Computed values

monoclinic ZnCo$_4$Ti$_3$ [#12] by PBEsol -> atomic volume 12.2 Å³ per atom